At the HSE06 level, an O vacancy with added 2 H near the interface of amorphous SiO2 on amorphous InGaZnO4 (model 2) (depth in a-SiO2 = 0.5 Å, relative to interface 2) (remark: one site in one model; includes a wider rearrangement of the stack; not checked against measurements) shows an Eb (positive = bound) vs. 2 isolated interstitial H atoms 5.0 Å into a-SiO2, EF at the CBM of a-InGaZnO4 of 2.80 eV.